{"compound": "B4CO4", "space_group": "I-4", "method": "r2SCAN meta-GGA", "electron effective mass [m_0]": 0.54}
{"compound": "FrNaSe", "space_group": "P4/nmm", "method": "HSE06 hybrid DFT", "computed band gap [eV]": 2.5}
{"compound": "CrNb6", "space_group": "C2/m", "system": "-1% uniaxial deformation along [100]", "method": "r2SCAN+rVV10", "volume [Å3/atom]": 17}
{"compound": "Cu2Bi2O2SSe", "space_group": "P4mm", "method": "rVV10", "remark": "doubtful", "hole conductivity effective mass (directional harmonic mean) [m_0]": 0.678}
{"compound": "Hg3MgSeTe3", "space_group": "R3m", "method": "DFT (PBEsol)", "volume [Å3/atom]": 33}
{"compound": "Cu2TaScCa", "space_group": "I-4m2", "method": "rSCAN", "E_f [eV atom⁻¹]": 0.3}
{"compound": "Mg3LiTlO4", "space_group": "Cm", "method": "r2SCAN meta-GGA", "volume [Å3/atom]": 13}
{"compound": "AlGaP2", "space_group": "R3m", "method": "DFT (PBEsol)", "hole conductivity effective mass (directional harmonic mean) [m_0]": 0.288, "isotropic shear modulus μ (Hill approximation) [GPa]": 46.84, "isotropic Young's modulus in the Voigt–Reuss–Hill (VRH) scheme [GPa]": 117.1, "c11 [GPa]": 145.7, "c12 [GPa]": 46.48}
{"compound": "RhCuMnHf", "space_group": "F-43m", "method": "PBEsol+DMFT", "computed band gap [eV]": 0.0}
{"compound": "CuSi", "space_group": "Immm", "system": "under 10 GPa", "method": "HSE06 hybrid DFT", "minimum optical phonon frequency ω_min at the Γ point (imaginary modes negative) [cm⁻¹]": 90.34}
{"compound": "Ga7P2As2Sb3", "space_group": "R3m", "method": "DFT (PBEsol)", "c44 [GPa]": 33.45, "Poisson's ratio νH in the Hill approximation": 0.248, "Vickers hardness predicted by an empirical model [GPa]": 5.728, "aggregate compressional wave velocity VP [km s⁻¹]": 4.670, "transverse acoustic velocity vT in polycrystalline form [km s⁻¹]": 2.705, "Debye temperature derived from elastic moduli [K]": 308.3}
{"compound": "AlGa3N2Sb2", "space_group": "Cm", "method": "PET-OMAD-S (machine-learned potential)", "E_f [eV atom⁻¹]": -0.3}
{"compound": "NbTe2Br2", "space_group": "P-1", "system": "+3% biaxial strain in the (001) plane", "method": "HSE06+D3(BJ)", "computed band gap [eV]": 1.1}
{"compound": "TaPt", "space_group": "Pmma", "method": "DFT-LDA", "compression modulus [GPa]": 281}
{"compound": "RuTa3", "space_group": "Immm", "method": "r2SCAN+SOC", "D(E) averaged from about 0.2 eV below to about 0.2 eV above EF [states/eV per atom]": 0.482, "mean Fermi velocity ⟨vF⟩ [10⁵ m/s]": 5.125, "relative energy E_rel (reference: P4/mmm structure) [meV per atom]": 28.75}
{"compound": "Al3IrWTi", "space_group": "Amm2", "method": "GAM", "E_f [eV atom⁻¹]": -0.4}